{"compound": "Ti2Ir9Ni", "space_group": "P4/mmm, #123", "method": "TM", "DOS near E_F (about ±0.4 eV) [states/eV per atom]": 0.942}
{"compound": "Sc10Sn3Sb3", "space_group": "P-62m", "method": "rev-vdW-DF2", "DOS near E_F (about ±0.4 eV) [states/eV per atom]": 0.861}
{"compound": "La3Y2Se6", "space_group": "C2/m, #12", "method": "r²SCAN+SOC", "DOS near E_F (about ±0.4 eV) [states/eV per atom]": 0.329}
{"compound": "MnCo3Se4", "space_group": "P-43m, #215", "method": "optPBE-vdW", "DOS near E_F (about ±0.4 eV) [states/eV per atom]": 0.953, "spin polarization around the Fermi energy [%]": -1.78, "highest spin magnetic moment among all atomic sites [μB]": 1.634}
{"compound": "Hf3TaAl2C2", "space_group": "P3m1, #156", "system": "neutral carbon self-interstitial, cell size N_atoms = 32", "method": "DFT-PBEsol", "DOS near E_F (about ±0.4 eV) [states/eV per atom]": 0.336}
{"compound": "TaAl", "space_group": "I4_1/amd, #141", "method": "hybrid DFT (HSE06)", "DOS near E_F (about ±0.4 eV) [states/eV per atom]": 0.452}
{"compound": "ZrTaMo2S8", "space_group": "Pmm2", "system": "W substituting for Mo (site 1 of 2), 1 in 4", "method": "HSE06+D3(BJ)", "DOS near E_F (about ±0.4 eV) [states/eV per atom]": 0.294}
{"compound": "Mg3ZnGa4", "space_group": "P-1", "method": "DFT-PBEsol", "DOS near E_F (about ±0.4 eV) [states/eV per atom]": 0.370}
{"compound": "Fe5Co7", "space_group": "P3m1, #156", "system": "ruthenium on the iron site (site 5 of 5), x_Ru = 20%", "method": "DFT (LDA)", "remark": "doubtful", "DOS near E_F (about ±0.4 eV) [states/eV per atom]": 1.567, "spin polarization around the Fermi energy [%]": 2.90, "M_tot per cell [μB]": 9.825, "highest spin magnetic moment among all atomic sites [μB]": 1.849}
{"compound": "Pd13B2", "space_group": "P-1, #2", "system": "lithium on the palladium site (site 6 of 7), site fraction 1/26", "method": "DFT-PBEsol", "DOS near E_F (about ±0.4 eV) [states/eV per atom]": 0.890}
{"compound": "HfTi5NbN7", "space_group": "Imm2, #44", "system": "molybdenum on the titanium site (site 5 of 5), x_Mo = 10%", "method": "DFT-PBEsol", "remark": "doubtful: the cells may differ in a second way, such as a distortion that only some of them made, so their differences needn't come from the stated change", "DOS near E_F (about ±0.4 eV) [states/eV per atom]": 0.414}
{"compound": "SrRh2Zn2", "space_group": "I4/mmm, #139", "method": "hybrid DFT (HSE06)", "remark": "doubtful: the average over energy may be far from the value at the Fermi level itself, and can even change the other way", "DOS near E_F (about ±0.4 eV) [states/eV per atom]": 0.333}
{"compound": "ScPdIn5", "space_group": "P4/mmm, #123", "method": "hybrid DFT (HSE06)", "DOS near E_F (about ±0.4 eV) [states/eV per atom]": 0.334}
{"compound": "CrMn2Al", "space_group": "P4/mmm, #123", "system": "neutral manganese monovacancy, cell size N_atoms = 32", "method": "DFT-PBEsol", "remark": "doubtful", "DOS near E_F (about ±0.4 eV) [states/eV per atom]": 0.872, "spin polarization around the Fermi energy [%]": -42.58, "M_tot per cell [μB]": 7.257, "highest spin magnetic moment among all atomic sites [μB]": 1.269}
{"compound": "HfZrTaSe6", "space_group": "P3m1, #156", "method": "OFR2", "DOS near E_F (about ±0.4 eV) [states/eV per atom]": 0.285}
{"compound": "CaIr2Ge2", "space_group": "I4/mmm, #139", "system": "iron on the iridium site, site fraction 1/10", "method": "DFT (r2SCAN)", "DOS near E_F (about ±0.4 eV) [states/eV per atom]": 0.315}
{"compound": "Ti3Ir2Ge3", "space_group": "P-62m, #189", "method": "DFT (LDA)", "remark": "doubtful: the average over energy may be far from the value at the Fermi level itself, and can even change the other way", "DOS near E_F (about ±0.4 eV) [states/eV per atom]": 0.623}
{"compound": "Mg3YCu8", "space_group": "Cm, #8", "system": "neutral copper monovacancy (site 2 of 4), cell size N_atoms = 36", "method": "r²SCAN+SOC", "DOS near E_F (about ±0.4 eV) [states/eV per atom]": 0.450}
{"compound": "SrCa3Zn8", "space_group": "P3m1, #156", "system": "neutral strontium-on-calcium antisite (next to 3 Ca, 1 Sr and 12 Zn), cell size N_atoms = 36", "method": "DFT (LDA)", "DOS near E_F (about ±0.4 eV) [states/eV per atom]": 0.472}
{"compound": "BaSrAu4", "space_group": "P6/mmm, #191", "system": "neutral strontium-on-barium antisite, cell size N_atoms = 24", "method": "rMS-RPBEl", "DOS near E_F (about ±0.4 eV) [states/eV per atom]": 0.345}
{"compound": "Ti2CrIr", "space_group": "P4/mmm, #123", "system": "neutral titanium-on-iridium antisite, cell size N_atoms = 32", "method": "HSE03", "remark": "doubtful: the average over energy may be far from the value at the Fermi level itself, and can even change the other way", "DOS near E_F (about ±0.4 eV) [states/eV per atom]": 0.735}
{"compound": "Ba2Zn3In4Sn", "space_group": "P-4m2, #115", "system": "strontium on the barium site, x_Sr = 25%", "method": "rMS-RPBEl", "remark": "doubtful: the k-mesh, or the interpolation on it, may be too coarse", "DOS near E_F (about ±0.4 eV) [states/eV per atom]": 0.348}
{"compound": "SnGe6Si", "space_group": "Cm, #8", "method": "DFT-PBEsol", "DOS near E_F (about ±0.4 eV) [states/eV per atom]": 0.062}
{"compound": "La2Rh3CuAl4", "space_group": "P-4m2, #115", "method": "rev-vdW-DF2", "DOS near E_F (about ±0.4 eV) [states/eV per atom]": 0.725}
{"compound": "RuCo3Cu2", "space_group": "Amm2, #38", "method": "GAM", "DOS near E_F (about ±0.4 eV) [states/eV per atom]": 0.976, "spin polarization around the Fermi energy [%]": -38.78, "highest spin magnetic moment among all atomic sites [μB]": 1.819}
{"compound": "Sr2Ni4Ga3Sn", "space_group": "C222, #21", "system": "zinc on the nickel site (site 2 of 3), site fraction 1/12", "method": "DFT (r2SCAN)", "DOS near E_F (about ±0.4 eV) [states/eV per atom]": 0.570}
{"compound": "A15 V3Au", "space_group": "Pm-3n, #223", "system": "aluminum on the vanadium site, site fraction 1/24", "method": "DFT (r2SCAN)", "DOS near E_F (about ±0.4 eV) [states/eV per atom]": 1.227}
{"compound": "La2Pd4Ga3Al", "space_group": "C222, #21", "system": "platinum on the palladium site (site 1 of 3), site fraction 1/12", "method": "optB88-vdW", "DOS near E_F (about ±0.4 eV) [states/eV per atom]": 0.638}
{"compound": "Hf2TaS5Te", "space_group": "P3m1, #156", "system": "selenium on the sulfur site (site 4 of 5), site fraction 1/20", "method": "HSE06+D3(BJ)", "DOS near E_F (about ±0.4 eV) [states/eV per atom]": 0.258}
{"compound": "TiAgCuGa", "space_group": "F-43m, #216", "method": "TM", "DOS near E_F (about ±0.4 eV) [states/eV per atom]": 0.542}
{"compound": "L21 MnCo2Ge", "system": "tin on the germanium site, site fraction 1/8", "method": "r²SCAN+rVV10", "DOS near E_F (about ±0.4 eV) [states/eV per atom]": 0.388, "spin polarization around the Fermi energy [%]": 54.02, "M_tot per cell [μB]": 40.24, "highest spin magnetic moment among all atomic sites [μB]": 3.280}
{"compound": "Rh2NiZn3", "space_group": "P-3m1, #164", "method": "HISS", "DOS near E_F (about ±0.4 eV) [states/eV per atom]": 0.255}